Simulation summary

## La2Sn2O5Se2 in I4/mmm, No. 139
r²SCAN results
formation enthalpy: -2.29 eV per atom

## LuV4Cu3O12 in Im-3, No. 204
GAM results
remark: doubtful: it includes the strain energy of another functional's geometry
formation enthalpy: -1.58 eV per atom

## Ti5Mo4Cu in P4/mmm, No. 123
GGA-PBEsol results
formation enthalpy: -0.08 eV per atom

## Pb2NbO4 in I4/mmm, No. 139
LDA results
formation enthalpy: -2.13 eV per atom

## LuPtSi in I41md, No. 109
MACE-MPA-0 (machine-learned potential) results
formation enthalpy: -1.14 eV per atom

## BaHgZn2 in R3m, No. 160
GGA-PBEsol results
formation enthalpy: -0.25 eV per atom

## Sr2Ca2Mg2P2BiSb in Cm, No. 8
PET-MAD-S 1.6 (machine-learned potential) results
formation enthalpy: -1.14 eV per atom

## CsRbRhCl4Br2 in I-4m2, No. 119
MS-PBEl results
remark: doubtful: it includes the strain energy of another functional's geometry
formation enthalpy: -1.13 eV per atom

## Ga2AlB2As5 in Imm2, No. 44
PBEsol+D3 results
remark: doubtful: it includes the strain energy of another functional's geometry
formation enthalpy: -0.09 eV per atom

## CaCu2Ga in R-3m, No. 166
TM results
formation enthalpy: -0.21 eV per atom

## Ti4VGa3 in I4/mmm, No. 139
HSE06 results
formation enthalpy: -0.45 eV per atom

## CrPt6Pb in P4/mmm
LDA results
remark: doubtful: it includes the strain energy of another functional's geometry
formation enthalpy: -0.07 eV per atom

## SrMgGe4 in P6/mmm, No. 191
rSCAN results
remark: doubtful: it includes the strain energy of another functional's geometry
formation enthalpy: -0.17 eV per atom

## Ba4BiI5 in Immm, No. 71
TPSS results
remark: doubtful: it includes the strain energy of another functional's geometry
formation enthalpy: -1.76 eV per atom

## BaMn2Ge2 in I4/mmm, No. 139, ferromagnetic order
GGA-PBEsol results
formation enthalpy: -0.24 eV per atom

## CaLa2O4 in Fd-3m, No. 227
MS1 results
formation enthalpy: -3.31 eV per atom

## CuIn3P2Te2 in P-4m2, No. 115
HSE06 results
formation enthalpy: -0.37 eV per atom

## BaSr3S4 in P4/mmm
SevenNet-l3i5 (machine-learned potential) results
formation enthalpy: -2.12 eV per atom

## YCuZnGe2 in I4mm
LDA results
remark: doubtful: it includes the strain energy of another functional's geometry
formation enthalpy: -0.41 eV per atom

## Cd4SSeTe2 in I-42m, No. 121
vdW-DF3-opt2 results
formation enthalpy: -0.48 eV per atom

## LaOH in F-43m, No. 216
HSE06 results
remark: doubtful: it includes the strain energy of another functional's geometry
formation enthalpy: -2.35 eV per atom

## Ta2WGe2 in P4/mbm, No. 127
rev-vdW-DF2 results
formation enthalpy: -0.01 eV per atom

## Zn4P in Pm-3m, No. 221
HSE06 results
remark: doubtful: it includes the strain energy of another functional's geometry
formation enthalpy: 0.43 eV per atom

## Mn2Sb3 in R-3c, No. 167
PET-OMat-S (machine-learned potential) results
formation enthalpy: 0.04 eV per atom